Computed values

A Ga atom (bonded to Cl, and to Ti of the surface) of intact adsorbed GaCl3 on bare TiN(100) surface (surface concentration Γ = 0.86 nm⁻²) was studied in r2SCAN+rVV10 (remark: partly dissociated, with a bond stretched by over 18%; at best metastable, as a reacted form is lower), where its r(Ga-Cl) equals 2.54 Å, its Ga–Ti(surf) bond length equals 2.98 Å and its vertical offset Δz from the highest non-H atom of the pre-adsorption surface equals 2.4 Å.